Calculated properties

Ga₂AlNP₂ (I4̄m2), +1.5% [001] uniaxial strain / PET-OMAD-S+D3(BJ) (machine-learned potential) / mean lattice thermal conductivity at 300 K: 27.00 W/(m K) / lattice thermal conductivity across the c axis at 300 K: 29.85 W/(m K) / mean lattice thermal conductivity at 300 K with a single isotope of each element: 27.54 W/(m K)
Li2YRhO4 (P2/m), on the lattice of Li2ScRhO4 / HSE06 / calculated smallest direct gap: 3.157 eV
Ta₂GeB (P6₃/mmc) / HSE06 / formation energy: -0.61 eV/atom
YPtPdIn (F4̄3m) / HSE06 (remark: without LO-TO splitting) / highest zone-center phonon frequency: 176 cm-1
Ta2W2Al (I4/mmm), on the lattice of Ta2W2Cu / LDA (VWN) / density of states within about 0.2 eV of the Fermi level: 0.857 states/eV per atom
Sc₂RuAl (Fm3̄m) / PBEsol / bulk modulus: 120 GPa
CuBr3 (R-3m) / r2SCAN (remark: without LO-TO splitting) / highest zone-center phonon frequency: 176 cm-1
ordered In₀.₂₅Ga₀.₂₅Al₀.₅N (I4̄2m), (001) in-plane biaxial strain of +2.4%, no out-of-plane cell relaxation / r2SCAN (remark: without LO-TO splitting) / highest zone-center phonon frequency: 638 cm-1
ordered Mg₀.₅Cd₀.₅S₀.₇₅Se₀.₂₅ (Cm) / PBEsol / mean electron effective mass: 0.18 m_e
Cd₃Be₃S₂Se₄ (P3m1) / PET-OMat-S (machine-learned potential) / lowest optical phonon at the zone centre (negative if imaginary): 27.99 cm⁻¹
B₄N₂AsP (Pm) / rSCAN / formation energy: -0.19 eV/atom
BeS (P-3m1) / LDA / calculated band gap: 3.29 eV; vs experimental value: BeS (F-43m): band gap = 5.5 eV
LiZn₂GaS₄ (I4̄2m) / r2SCAN+D4 (remark: without LO-TO splitting) / highest zone-center phonon frequency: 409 cm-1
Co4GaAl2Sn (Pmmm) / r2SCAN+rVV10 / net magnetic moment: 0.26 μB/atom
Co₃NiF₄Br₄ (Cm) / r2SCAN+rVV10 / density: 4.740 g/cm³ / mean distance to the nearest neighbour: 2.177 Å / lattice constant a: 11.26 Å / lattice constant b: 6.904 Å / lattice constant c: 6.771 Å / β of the conventional cell: 122.9 °
ZrAgSi (P6̄m2) / HSE06 / density of states within about 0.2 eV of the Fermi level: 0.372 states/eV per atom / mean Fermi velocity: 3.899 10⁵ m/s